According to r²SCAN, In5AlP4Sb2 (space group Cm) (-1% uniaxial strain along [010]) has a longest distance from Sb to its first shell of neighbours of 2.831 Å and a mean transverse strain of 0.259 %. At the r²SCAN level, In5GaSb6 (space group C222, No. 21) ((010) biaxial strain, ε = +2%) shows a longest distance from Sb to its first shell of neighbours of 2.868 Å and a strain normal to the (010) plane of -2.059 %.